Relaxed structures from a DFT study of interstitial O near the interface of SiO2 on the polar faces of 4H-SiC

They can include metastable forms and reference structures, such as a clean host or a free molecule. Learned potentials proposed many of the starting structures, and made any amorphous part.

A periodic cell (C91H8O64Si120, charge -2), relaxed in r2SCAN:
283
Lattice="11.0972 0 0 -0.4268 11.089 0 -0.8096 0.6209 25.9901" pbc="T T T"
C 4.066 4.61 0.509
C 3.177 7.628 0.631
C 8.329 9.038 0.627
C 8 1.073 0.684
C 4.95 1.636 0.678
C 0.959 5.334 0.709
C 6.144 6.858 0.706
C 5.333 9.817 0.748
C 10.894 0.158 0.803
C 1.903 2.4 0.78
C 10.013 3.115 0.816
C 7.048 3.906 0.81
C 9.166 6.069 0.84
C 0.209 8.321 0.809
C 2.343 10.57 0.768
Si 2.754 5.856 1.141
Si 3.641 2.897 1.244
Si 7.098 10.31 1.153
Si 6.627 2.181 1.337
Si 5.745 5.139 1.29
Si 7.864 7.367 1.279
Si 4.891 8.087 1.306
Si 1.899 8.825 1.326
Si 9.993 9.518 1.339
Si 1.483 0.675 1.391
Si 0.611 3.611 1.372
Si 8.744 4.349 1.441
Si -0.23 6.627 1.395
Si 4.063 11.035 1.352
Si 9.658 1.398 1.477
C 2.754 5.847 3.119
C 6.61 2.154 3.238
C 3.633 2.902 3.179
C 5.732 5.117 3.204
C 7.881 7.332 3.213
C 4.885 8.083 3.209
C 1.915 8.814 3.234
C 7.051 10.323 3.15
C 4.051 11.035 3.242
C 1.491 0.68 3.278
C 9.61 1.405 3.329
C 0.63 3.627 3.266
C 8.734 4.356 3.311
C -0.23 6.582 3.275
C 10.011 9.539 3.257
Si 6.193 0.426 3.834
Si 5.324 3.392 3.835
Si 2.35 4.134 3.813
Si 7.443 5.614 3.844
Si 4.454 6.352 3.805
Si 1.493 7.08 3.826
Si 6.607 8.586 3.799
Si 3.203 1.181 3.854
Si 0.22 1.907 3.908
Si 8.307 2.636 3.896
Si 10.448 4.859 3.885
Si 9.581 7.821 3.861
Si 3.615 9.31 3.852
Si 0.624 10.033 3.866
Si 8.734 10.76 3.869
C 6.178 0.422 5.748
C 5.322 3.386 5.749
C 2.35 4.132 5.738
C 4.457 6.351 5.726
C 1.495 7.079 5.741
C 6.596 8.576 5.725
C 3.195 1.178 5.767
C 0.207 1.906 5.796
C 8.301 2.635 5.784
C 10.45 4.859 5.776
C 7.444 5.608 5.751
C 9.588 7.816 5.765
C 3.613 9.31 5.761
C 0.628 10.037 5.776
C 8.729 10.764 5.772
Si 7.868 7.339 6.35
Si 1.488 0.675 6.393
Si 9.584 1.4 6.378
Si 6.591 2.14 6.372
Si 3.621 2.899 6.38
Si 0.645 3.637 6.374
Si 8.73 4.37 6.364
Si 5.734 5.12 6.351
Si 2.766 5.853 6.37
Si -0.215 6.589 6.36
Si 4.892 8.075 6.356
Si 1.911 8.804 6.376
Si 10.013 9.539 6.383
Si 7.022 10.284 6.38
Si 4.047 11.03 6.38
C 5.728 5.119 8.247
C -0.212 6.591 8.249
C 7.864 7.341 8.239
C 1.482 0.677 8.294
C 9.58 1.398 8.262
C 6.582 2.132 8.265
C 3.616 2.893 8.29
C 0.646 3.635 8.263
C 8.732 4.365 8.254
C 2.761 5.85 8.281
C 4.89 8.071 8.266
C 1.909 8.803 8.28
C 10.013 9.543 8.282
C 7.017 10.287 8.287
C 4.039 11.027 8.289
Si 10.04 3.114 8.848
Si 6.993 3.865 8.836
Si 9.163 6.122 8.824
Si 7.876 0.924 8.912
Si 4.884 1.658 8.937
Si 1.912 2.408 8.921
Si 4.035 4.616 8.915
Si 1.053 5.355 8.906
Si 6.166 6.839 8.885
Si 3.191 7.574 8.911
Si 0.199 8.309 8.897
Si 8.298 9.054 8.899
Si 5.312 9.79 8.917
Si 2.334 10.529 8.911
Si -0.662 11.272 8.905
C 10.048 3.101 10.717
C 6.982 3.854 10.694
C 9.16 6.125 10.68
C 7.876 0.928 10.832
C 1.906 2.415 10.835
C 4.035 4.616 10.83
C 1.049 5.35 10.824
C 6.164 6.836 10.79
C 3.191 7.574 10.826
C 0.192 8.302 10.796
C 8.294 9.051 10.802
C 5.308 9.79 10.831
C 2.326 10.53 10.807
C -0.669 11.279 10.804
C 4.878 1.656 10.875
Si 8.729 4.36 11.107
Si 1.47 0.68 11.411
Si 5.768 5.099 11.395
Si -0.26 6.568 11.4
Si 7.879 7.305 11.392
Si 1.895 8.805 11.422
Si 10.011 9.548 11.401
Si 7.018 10.285 11.445
Si 9.584 1.43 11.456
Si 6.603 2.169 11.456
Si 3.598 2.907 11.504
Si 0.601 3.627 11.457
Si 2.761 5.85 11.458
Si 4.898 8.066 11.466
Si 4.02 11.003 11.483
C 8.732 4.343 12.834
C 1.471 0.681 13.27
C 5.809 5.085 13.28
C -0.291 6.538 13.307
C 7.895 7.275 13.292
C 1.873 8.801 13.3
C 10.01 9.562 13.275
C 7.016 10.282 13.337
C 9.578 1.454 13.442
C 6.614 2.18 13.396
C 0.558 3.629 13.413
C 2.776 5.863 13.368
C 4.912 8.058 13.415
C 4.014 10.983 13.411
C 3.576 2.925 13.473
Si 7.63 5.442 13.809
Si 8.35 2.883 13.893
Si 10.189 4.797 13.86
Si 4.546 6.302 13.933
Si 1.414 7.078 13.904
Si 9.589 7.819 13.859
Si 0.611 10.05 13.892
Si 8.723 10.777 13.946
Si 6.163 0.429 13.977
Si 3.156 1.149 13.972
Si 0.22 1.878 13.998
Si 5.341 3.417 13.974
Si 6.654 8.529 13.971
Si 3.549 9.218 14.046
Si 2.236 4.2 14.051
C 8.714 4.412 15.161
H 1.252 7.155 15.35
O 9.527 7.946 15.491
O 0.657 10.217 15.538
O 6.056 0.422 15.592
O 2.945 1.025 15.602
O 5.501 3.632 15.606
O 4.773 6.166 15.564
O 6.975 8.56 15.605
O 8.724 10.511 15.579
O 0.425 1.668 15.657
O 1.962 4.486 15.665
O 3.312 8.936 15.663
Si 1.517 0.548 16.235
H 8.694 4.45 16.247
Si 8.471 9 16.151
Si 5.159 4.916 16.536
H 10.368 1.78 17.08
Si 2.361 5.126 17.113
O 2.414 6.743 17.105
Si 3.05 8.242 17.129
Si 6.191 0.74 17.16
O 7.424 1.762 17.339
O 3.845 4.56 17.405
O 4.845 1.468 17.708
O 6.238 5.289 17.669
O 8.723 8.93 17.716
O 4.509 8.17 17.805
O 1.201 11.502 17.83
O 9.993 1.528 17.933
O 6.029 10.396 17.882
O 2.049 9.104 18.062
O 1.457 4.569 18.328
Si 8.588 2.139 18.405
O 8.682 3.766 18.498
O 8.906 6.45 18.71
Si 5.537 9.061 18.671
Si 8.359 7.961 18.963
Si 1.427 10.318 18.953
Si 4.504 2.204 19.122
O 6.744 8.06 19.06
O 2.942 2.592 19.249
Si 5.846 5.027 19.268
O 5.438 3.474 19.391
Si 8.668 5.043 19.503
O 0 10.014 19.621
Si 1.83 3.685 19.665
H 4.797 5.925 19.738
O 8.173 1.453 19.798
O 4.798 9.543 20.004
O 7.19 5.201 20.146
O 4.926 1.139 20.238
O 0.478 2.966 20.192
O 2.454 10.662 20.17
O 9.033 8.543 20.284
O 9.754 4.796 20.654
Si 4.005 10.766 20.694
Si 10.069 9.656 20.837
O 2.401 4.629 20.87
Si 8.625 1.119 21.325
Si -0.551 3.548 21.336
O 9.201 10.933 21.3
O 9.516 2.403 21.791
O 1.081 6.688 21.795
O -0.174 8.986 22.017
O 7.247 0.923 22.148
Si 1.629 5.221 22.195
O 4.419 10.713 22.236
O 0.408 4.167 22.489
Si 0.146 7.611 22.792
O 9.986 6.624 23.074
Si 5.661 11.354 23.121
O 2.52 5.377 23.532
O 8.848 4.461 23.986
O 5.314 1.343 24.057
O 1.112 7.88 24.069
O 6.268 10.258 24.065
O 4.201 3.614 24.221
O 5.048 5.925 24.332
O 6.688 8.017 24.305
O 3.89 8.103 24.26
O 2.36 10.083 24.335
O 8.448 11.042 24.322
O 2.675 1.551 24.375
Si 9.494 5.924 24.436
O 9.089 8.674 24.371
O 0.004 11.285 24.353
O 10.047 2.298 24.48
Si 3.694 5.081 24.613
Si 7.716 9.457 24.615
Si 4.137 2.13 24.793
Si 5.312 7.465 24.807
Si 2.419 8.526 24.761
Si 10.098 0.728 24.912
Si 1.503 11.307 24.908
Si 8.857 3.233 25.05
O 7.511 2.241 25.302
O -0.173 5.785 25.276
O 8.286 6.317 25.441
H 4.481 10.422 25.642
H 1.012 3.017 25.674
H 6.306 4.534 25.708
H -0.79 8.898 25.69

A periodic cell (C91H8O64Si120, charge -2), relaxed in r2SCAN:
283
Lattice="11.0972 0 0 -0.4268 11.089 0 -0.8096 0.6209 25.9901" pbc="T T T"
C 4.113 4.607 0.499
C 3.236 7.612 0.63
C 8.012 1.025 0.742
C 4.972 1.627 0.692
C 1.032 5.285 0.74
C 6.232 6.852 0.674
C 10.904 0.105 0.789
C 1.935 2.367 0.78
C 10.065 3.04 0.799
C 7.086 3.873 0.782
C 9.243 6.054 0.826
C 0.238 8.284 0.821
C 8.351 9.023 0.835
C 5.377 9.808 0.762
C 2.373 10.548 0.773
Si 3.671 2.886 1.25
Si 2.812 5.841 1.161
Si 7.141 10.261 1.232
Si 5.8 5.129 1.272
Si 7.932 7.368 1.321
Si 4.957 8.075 1.305
Si 1.947 8.803 1.339
Si 1.501 0.642 1.388
Si 6.653 2.155 1.354
Si 0.652 3.566 1.392
Si 8.79 4.313 1.39
Si -0.175 6.58 1.433
Si 9.991 9.477 1.385
Si 4.098 11.018 1.364
Si 9.68 1.346 1.499
C 2.796 5.833 3.129
C 6.636 2.144 3.247
C 3.659 2.891 3.179
C 5.771 5.102 3.19
C 4.931 8.063 3.207
C 1.954 8.794 3.24
C 7.066 10.317 3.211
C 1.514 0.658 3.276
C 9.642 1.378 3.342
C 0.66 3.598 3.276
C 8.776 4.343 3.272
C -0.176 6.561 3.297
C 7.919 7.289 3.251
C 10.065 9.517 3.296
C 4.08 11.023 3.25
Si 5.351 3.382 3.838
Si 2.38 4.119 3.823
Si 4.495 6.336 3.811
Si 1.538 7.064 3.848
Si 6.648 8.565 3.821
Si 6.217 0.416 3.865
Si 3.227 1.166 3.856
Si 0.248 1.882 3.922
Si 8.339 2.621 3.89
Si 10.482 4.837 3.89
Si 7.479 5.588 3.853
Si 9.617 7.799 3.884
Si 3.655 9.292 3.857
Si 0.662 10.014 3.89
Si 8.763 10.733 3.896
C 5.34 3.376 5.749
C 2.371 4.12 5.743
C 4.484 6.337 5.729
C 6.62 8.558 5.74
C 6.194 0.415 5.768
C 3.214 1.167 5.768
C 0.23 1.889 5.805
C 8.324 2.623 5.779
C 10.47 4.842 5.778
C 7.467 5.582 5.757
C 1.524 7.067 5.755
C 9.614 7.798 5.78
C 3.64 9.296 5.764
C 0.66 10.024 5.793
C 8.753 10.748 5.79
Si 1.511 0.662 6.407
Si 9.604 1.386 6.387
Si 6.61 2.133 6.379
Si 3.64 2.887 6.386
Si 0.665 3.622 6.382
Si 8.751 4.353 6.374
Si 5.756 5.105 6.361
Si 2.791 5.84 6.381
Si -0.191 6.573 6.371
Si 7.89 7.319 6.358
Si 4.916 8.061 6.367
Si 1.939 8.792 6.391
Si 10.039 9.524 6.396
Si 7.041 10.271 6.391
Si 4.064 11.02 6.391
C 7.876 7.328 8.243
C 1.495 0.669 8.302
C 9.592 1.39 8.265
C 6.595 2.127 8.269
C 3.628 2.883 8.294
C 0.659 3.626 8.267
C 8.746 4.355 8.259
C 5.739 5.11 8.253
C 2.775 5.839 8.288
C -0.197 6.578 8.255
C 4.901 8.061 8.272
C 1.924 8.793 8.289
C 10.027 9.532 8.289
C 7.027 10.278 8.293
C 4.047 11.018 8.296
Si 7.004 3.857 8.844
Si 9.175 6.113 8.831
Si 7.886 0.917 8.917
Si 4.894 1.649 8.945
Si 1.923 2.399 8.931
Si 10.052 3.106 8.855
Si 4.046 4.606 8.925
Si 1.066 5.345 8.915
Si 6.176 6.831 8.893
Si 3.202 7.564 8.922
Si 0.211 8.299 8.904
Si 8.308 9.043 8.902
Si 5.319 9.782 8.925
Si 2.344 10.52 8.922
Si -0.652 11.264 8.91
C 10.051 3.098 10.718
C 6.983 3.85 10.698
C 9.162 6.121 10.683
C 7.877 0.925 10.83
C 1.908 2.409 10.841
C 4.036 4.607 10.838
C 1.051 5.344 10.829
C 6.163 6.833 10.796
C 3.192 7.568 10.831
C 0.194 8.295 10.798
C 8.294 9.045 10.799
C 5.305 9.786 10.833
C 2.325 10.524 10.813
C -0.668 11.275 10.804
C 4.879 1.65 10.882
Si 8.731 4.356 11.11
Si 1.47 0.675 11.419
Si 5.768 5.095 11.401
Si -0.26 6.563 11.406
Si 7.879 7.301 11.395
Si 1.894 8.8 11.431
Si 10.01 9.543 11.397
Si 7.016 10.281 11.438
Si 9.585 1.428 11.455
Si 6.603 2.166 11.461
Si 3.597 2.898 11.518
Si 0.602 3.622 11.464
Si 2.762 5.844 11.465
Si 4.894 8.065 11.476
Si 4.014 10.998 11.494
C 8.726 4.342 12.835
C 1.46 0.677 13.275
C 5.801 5.087 13.282
C -0.301 6.538 13.31
C 7.884 7.275 13.291
C 1.861 8.8 13.305
C 9.998 9.56 13.262
C 7.005 10.284 13.32
C 9.57 1.458 13.427
C 6.606 2.181 13.399
C 0.551 3.627 13.415
C 2.769 5.862 13.37
C 4.895 8.064 13.423
C 3.997 10.983 13.418
C 3.565 2.918 13.492
Si 7.623 5.442 13.81
Si 8.343 2.883 13.894
Si 10.182 4.796 13.863
Si 4.537 6.308 13.936
Si 1.405 7.077 13.908
Si 9.577 7.822 13.859
Si 0.593 10.046 13.892
Si 8.711 10.785 13.92
Si 6.151 0.425 13.966
Si 3.134 1.139 14.004
Si 0.209 1.873 14
Si 5.332 3.42 13.98
Si 6.64 8.534 13.963
Si 2.226 4.201 14.056
Si 3.526 9.223 14.075
C 8.708 4.414 15.159
H 1.237 7.153 15.352
O 9.505 7.968 15.487
O 0.606 10.199 15.533
O 8.707 10.543 15.548
O 6.038 0.392 15.576
O 2.893 0.99 15.63
O 5.493 3.654 15.605
O 4.766 6.185 15.564
O 6.953 8.585 15.591
O 0.393 1.657 15.654
O 1.939 4.506 15.661
O 3.255 8.971 15.691
Si 8.448 9.038 16.126
H 8.688 4.458 16.244
Si 1.455 0.515 16.269
Si 5.139 4.934 16.535
Si 6.165 0.799 17.123
H 10.372 1.792 17.052
Si 2.34 5.167 17.1
O 2.395 6.776 17.093
O 7.426 1.801 17.229
Si 2.945 8.31 17.178
O 3.819 4.588 17.398
O 4.846 1.627 17.589
O 6.214 5.306 17.669
O 8.67 9.026 17.685
O 9.973 1.574 17.905
O 4.405 8.272 17.863
O 5.933 10.49 17.925
O 1.046 11.457 17.858
O 1.876 9.09 18.1
Si 8.563 2.201 18.313
O 1.427 4.622 18.313
O 8.683 3.823 18.41
O 8.8 6.484 18.516
Si 5.481 9.131 18.703
Si 8.328 8 18.887
Si 4.469 2.272 19.031
O 6.71 8.138 19.028
Si 1.187 10.28 19.048
O 2.897 2.612 19.174
Si 5.84 5.071 19.272
O 5.369 3.538 19.424
Si 8.663 5.12 19.384
Si 1.81 3.71 19.618
O 8.066 1.57 19.703
H 4.825 6.003 19.754
O -0.148 10.023 19.844
O 4.899 1.136 20.062
O 7.214 5.218 20.111
O 4.781 9.576 20.081
O 2.369 10.679 20.128
O 0.454 3.02 20.16
O 9.123 8.421 20.167
O 9.811 4.964 20.506
Si 3.899 10.826 20.605
O 2.412 4.624 20.842
Si 8.561 1.309 21.221
Si -0.582 3.688 21.234
Si 9.675 9.592 21.169
O 9.168 11.173 21.237
O 9.39 2.64 21.679
O 1.136 6.721 21.76
O 7.175 1.194 22.085
Si 1.66 5.24 22.155
O -0.214 9.034 22.162
O 4.25 10.969 22.167
O 8.337 9.123 22.285
O 0.365 4.267 22.436
Si 0.256 7.646 22.776
Si 5.555 11.561 22.944
O 10.068 6.736 23.213
O 2.57 5.379 23.488
Si 7.596 9.444 23.644
O 6.257 10.351 23.683
O 5.325 1.374 24.104
O 8.887 4.448 24.115
O 1.24 7.864 24.059
O 4.242 3.64 24.236
O 6.796 8.064 24.155
O 9.835 2.033 24.322
O 5.094 5.975 24.301
O 4.023 8.206 24.263
O 2.418 10.103 24.345
O 2.675 1.577 24.395
O 8.696 10.422 24.418
O 0.033 11.236 24.372
Si 9.669 5.849 24.487
Si 3.736 5.115 24.594
Si 4.135 2.16 24.82
Si 5.419 7.507 24.783
Si 2.521 8.55 24.767
Si 1.536 11.308 24.918
Si 9.647 11.613 24.914
Si 8.862 3.108 25.055
O 7.518 2.132 25.336
O -0.015 5.612 25.304
O 8.654 6.744 25.373
H 1.041 2.998 25.675
H 6.315 4.475 25.677
H -0.621 8.866 25.716
H 4.554 10.441 25.656

A periodic cell (C91H8O64Si120), relaxed in r2SCAN:
283
Lattice="11.0972 0 0 -0.4268 11.089 0 -0.8096 0.6209 25.9901" pbc="T T T"
C 4.056 4.603 0.515
C 3.171 7.609 0.634
C 8.294 9.008 0.61
C 8 1.041 0.698
C 4.947 1.624 0.665
C 0.974 5.306 0.724
C 6.143 6.838 0.702
C 10.885 0.143 0.765
C 1.901 2.382 0.776
C 10.02 3.087 0.827
C 7.046 3.887 0.775
C 9.193 6.088 0.82
C 0.203 8.292 0.79
C 5.32 9.804 0.762
C 2.342 10.551 0.773
Si 2.757 5.838 1.175
Si 7.063 10.31 1.209
Si 6.622 2.167 1.333
Si 3.638 2.883 1.255
Si 5.736 5.109 1.299
Si 7.852 7.32 1.336
Si 4.88 8.075 1.327
Si 1.907 8.81 1.349
Si 9.995 9.503 1.32
Si 1.491 0.663 1.4
Si 0.62 3.589 1.397
Si 8.743 4.338 1.398
Si -0.215 6.595 1.438
Si 4.058 11.03 1.37
Si 9.65 1.383 1.494
C 2.759 5.835 3.129
C 6.615 2.145 3.224
C 3.633 2.889 3.176
C 5.735 5.102 3.197
C 7.879 7.323 3.22
C 4.885 8.068 3.212
C 1.915 8.8 3.235
C 10.006 9.523 3.221
C 7.052 10.306 3.154
C 4.052 11.028 3.244
C 1.486 0.665 3.271
C 9.615 1.39 3.327
C 0.633 3.611 3.272
C 8.743 4.367 3.267
C -0.209 6.574 3.29
Si 6.192 0.422 3.847
Si 5.325 3.377 3.844
Si 2.354 4.12 3.831
Si 4.457 6.336 3.822
Si 6.6 8.573 3.823
Si 3.202 1.171 3.866
Si 0.223 1.895 3.923
Si 8.312 2.635 3.887
Si 10.455 4.847 3.894
Si 7.443 5.598 3.853
Si 1.507 7.068 3.854
Si 9.589 7.809 3.873
Si 3.617 9.301 3.867
Si 0.624 10.02 3.872
Si 8.737 10.748 3.879
C 6.183 0.412 5.745
C 5.324 3.375 5.744
C 2.353 4.121 5.74
C 7.448 5.597 5.744
C 4.462 6.339 5.727
C 1.502 7.069 5.749
C 6.597 8.565 5.727
C 3.195 1.167 5.765
C 0.21 1.895 5.795
C 8.306 2.631 5.768
C 10.451 4.848 5.772
C 9.591 7.807 5.76
C 3.615 9.299 5.76
C 0.626 10.024 5.768
C 8.732 10.752 5.766
Si 1.489 0.663 6.404
Si 9.586 1.392 6.384
Si 6.596 2.133 6.377
Si 3.623 2.888 6.391
Si 0.648 3.626 6.385
Si 8.734 4.361 6.373
Si 5.737 5.108 6.362
Si 2.771 5.841 6.386
Si -0.21 6.578 6.371
Si 7.871 7.328 6.36
Si 4.893 8.064 6.37
Si 1.914 8.794 6.389
Si 10.016 9.529 6.395
Si 7.025 10.275 6.391
Si 4.049 11.021 6.39
C 5.732 5.109 8.246
C -0.209 6.581 8.248
C 7.868 7.331 8.237
C 1.484 0.667 8.293
C 9.582 1.388 8.257
C 6.588 2.123 8.261
C 3.62 2.883 8.289
C 0.649 3.626 8.262
C 8.735 4.356 8.251
C 2.765 5.84 8.283
C 4.893 8.061 8.266
C 1.912 8.795 8.28
C 10.016 9.534 8.281
C 7.021 10.277 8.285
C 4.043 11.018 8.287
Si 6.997 3.855 8.843
Si 9.166 6.113 8.832
Si 7.879 0.915 8.919
Si 4.889 1.649 8.943
Si 1.915 2.399 8.928
Si 10.043 3.104 8.854
Si 4.039 4.606 8.923
Si 1.056 5.346 8.915
Si 6.169 6.829 8.892
Si 3.194 7.564 8.92
Si 0.202 8.3 8.905
Si 8.301 9.044 8.906
Si 5.315 9.781 8.925
Si 2.337 10.52 8.918
Si -0.66 11.264 8.911
C 10.051 3.092 10.716
C 6.986 3.845 10.695
C 9.163 6.116 10.681
C 7.879 0.919 10.831
C 1.909 2.407 10.834
C 4.04 4.607 10.831
C 1.052 5.341 10.825
C 6.168 6.826 10.791
C 3.195 7.565 10.826
C 0.195 8.293 10.796
C 8.297 9.042 10.802
C 5.312 9.78 10.83
C 2.329 10.521 10.806
C -0.667 11.271 10.803
C 4.882 1.647 10.873
Si 8.733 4.351 11.113
Si 1.474 0.672 11.415
Si 5.772 5.09 11.4
Si -0.257 6.559 11.407
Si 7.883 7.296 11.399
Si 1.898 8.797 11.426
Si 10.014 9.54 11.406
Si 7.022 10.276 11.449
Si 9.587 1.422 11.46
Si 6.607 2.16 11.461
Si 3.602 2.898 11.507
Si 0.604 3.619 11.462
Si 2.765 5.841 11.463
Si 4.903 8.056 11.471
Si 4.023 10.994 11.486
C 8.737 4.335 12.837
C 1.475 0.673 13.271
C 5.813 5.077 13.283
C -0.287 6.531 13.31
C 7.899 7.267 13.296
C 1.877 8.793 13.301
C 10.014 9.554 13.277
C 7.019 10.275 13.339
C 9.582 1.447 13.44
C 6.618 2.171 13.396
C 0.562 3.622 13.414
C 2.78 5.854 13.37
C 4.917 8.049 13.415
C 4.017 10.975 13.407
C 3.58 2.917 13.47
Si 7.634 5.434 13.814
Si 8.354 2.875 13.896
Si 10.193 4.789 13.864
Si 4.549 6.294 13.936
Si 1.419 7.07 13.908
Si 9.594 7.812 13.864
Si 0.616 10.041 13.894
Si 8.727 10.772 13.946
Si 6.165 0.421 13.976
Si 3.161 1.143 13.969
Si 0.223 1.871 13.998
Si 5.345 3.408 13.975
Si 6.659 8.522 13.976
Si 3.554 9.21 14.043
Si 2.24 4.191 14.053
C 8.718 4.403 15.163
H 1.258 7.147 15.355
O 9.533 7.944 15.496
O 0.667 10.21 15.54
O 6.045 0.413 15.592
O 2.954 1.024 15.6
O 5.502 3.618 15.608
O 4.773 6.155 15.568
O 6.98 8.559 15.61
O 8.729 10.513 15.58
O 0.425 1.66 15.659
O 1.97 4.475 15.669
O 3.324 8.926 15.659
Si 8.477 9.002 16.15
Si 1.525 0.546 16.226
H 8.699 4.444 16.249
Si 5.161 4.902 16.535
H 10.372 1.744 17.08
Si 2.371 5.117 17.113
O 2.425 6.733 17.112
Si 3.064 8.23 17.119
Si 6.19 0.739 17.154
O 7.419 1.771 17.319
O 3.852 4.546 17.415
O 4.849 1.458 17.731
O 6.242 5.276 17.671
O 8.729 8.943 17.72
O 4.52 8.166 17.807
O 1.212 11.507 17.825
O 9.99 1.526 17.942
O 6.039 10.402 17.891
O 2.067 9.098 18.054
O 1.467 4.566 18.34
Si 8.582 2.148 18.378
O 8.689 3.771 18.497
O 8.912 6.458 18.705
Si 5.547 9.06 18.663
Si 1.444 10.314 18.925
Si 8.364 7.967 18.953
Si 4.51 2.204 19.135
O 6.753 8.065 19.073
O 2.944 2.577 19.275
Si 5.839 5.028 19.264
O 5.436 3.474 19.419
Si 8.657 5.054 19.486
O 0.016 10.001 19.597
Si 1.832 3.674 19.662
H 4.791 5.928 19.735
O 8.146 1.471 19.779
O 4.813 9.54 20.008
O 7.185 5.21 20.144
O 0.473 2.969 20.204
O 2.453 10.652 20.166
O 4.927 1.143 20.269
O 9.043 8.539 20.289
O 9.737 4.819 20.659
Si 4.002 10.757 20.672
Si 10.075 9.672 20.792
O 2.39 4.608 20.895
Si 8.627 1.131 21.28
Si -0.571 3.561 21.312
O 9.217 10.957 21.259
O 9.487 2.423 21.788
O 1.049 6.676 21.765
O -0.181 9.033 22.023
O 7.266 0.891 22.146
Si 1.607 5.21 22.188
O 4.415 10.693 22.235
O 0.352 4.2 22.502
Si 0.192 7.648 22.737
Si 5.602 11.447 23.062
O 9.951 6.826 23.182
O 2.472 5.435 23.54
O 5.298 1.473 23.962
O 8.749 9.624 23.977
O 8.76 4.56 24.142
O 1.107 7.908 24.054
O 8.604 11.098 24.053
O 4.1 3.631 24.203
O 6.607 8.023 24.247
O 6.156 10.445 24.188
O 5.028 5.889 24.325
O 3.881 8.084 24.256
O 2.4 10.073 24.348
O 2.666 1.537 24.371
O 10.024 2.325 24.429
O 0.041 11.252 24.354
Si 9.589 5.942 24.473
Si 3.631 5.09 24.617
Si 7.275 9.432 24.736
Si 4.109 2.156 24.78
Si 5.243 7.403 24.83
Si 2.416 8.518 24.775
Si 10.203 0.796 24.913
Si 1.544 11.288 24.925
Si 8.845 3.232 25.086
O 7.564 2.146 25.299
O -0.102 5.665 25.285
O 8.609 6.872 25.375
H 1.018 3.021 25.671
H 6.269 4.508 25.67
H -0.616 8.852 25.686
H 4.455 10.428 25.659
